tetragonal CoFeIr6 (P4/mmm, no. 123) by MACE-MPA-0 (machine-learned potential) (remark: not the ground state) → lowest zone-centre optic mode frequency (negative when imaginary) 93.33 1/cm
Pb2SSe, nanosheet, uniaxially strained in-plane by +2%, normal to a shortest lattice vector by PBE (remark: doubtful) → EA 3.04 eV